Simulation summary

1. unsupported (111) nanosheet comprising 3 cationic layers of c-HfO₂ (Fm-3m), no adsorbates, symmetry imposed: one-shot HSE06 on r2SCAN+rVV10 orbitals and geometries (remark: not checked against measurements; keeps its phase only while its symmetry is held; the k-mesh can miss a band edge) average bulk-based EA of the two surfaces 2.39 eV